First-principles data

Calculations on Ru3 supported on H-capped Si(111), with a single H atom per top-layer Si atom (lowest-energy structure found, surface reactions included) with r2SCAN+rVV10 (remark: an atom lies within the surface; the lowest form lies wholly beneath the top layer; it reacts with the surface, and a lower structure may well be missing) yield a d_min(Si_surf) of 2.32 Å and a cluster-projected net spin moment, Hirshfeld scheme of 0.5 μ_B.